Computed values

the reaction Ru(dmpd)2* → Ru(CH3C(CH)CHC(CH2)CH3)(dmpd)* + H* on Ru(0001) precovered with 7.5 NH per nm², 1.59 nm² cell, dmpd: 2,4-dimethylpentadienyl
functional: harmonic transition-state theory on RPBE//rev-vdW-DF2
remark: the layer has a lower arrangement that the search missed; may be too fast, as any rise to the separated fragments isn't counted; the reactant is unbound in this method, so this means little
log10(k1/s⁻¹), forward step, T = 200 °C: -5.7
log10(k1/s⁻¹), forward step, T = 300 °C: -2.5
log10(k1/s⁻¹), forward step, T = 400 °C: -0.2

the reaction IrCp(CO)2* → Ir(cyclo[CCHCHCHCH])(CO)2* + H* on Ir(100)
functional: harmonic transition-state theory on rev-vdW-DF2
remark: this method missed its lab check on barriers; an adsorbate's ring lies on the surface, and has nearly left its metal; it probably has a faster way to split
log10(k1/s⁻¹), forward step, T = 200 °C: 6.8
log10(k1/s⁻¹), forward step, T = 300 °C: 7.9
log10(k1/s⁻¹), forward step, T = 400 °C: 8.7
log10 of the reverse rate constant in s⁻¹ at 300 °C, per site at unit coverages: 1.0

reaction Rh(C2H4)2(acac)* → Rh(CH3C(O)CHC(CH2)O)(C2H4)2* + H* on Rh(211) precovered with 7.9 O per nm², 1.78 nm² cell, acac: acetylacetonate
functional: harmonic transition-state theory on r²SCAN+rVV10//rev-vdW-DF2
remark: the same calculation in rev-vdW-DF2 missed its lab check on clean surfaces' barriers; the surface itself rearranges; the slab's lower magnetic state isn't used; may be too fast, as any rise to the separated fragments isn't counted
log10(k1/s⁻¹), forward step, T = 200 °C: -1.7
log10(k1/s⁻¹), forward step, T = 300 °C: 0.7
log10(k1/s⁻¹), forward step, T = 400 °C: 2.5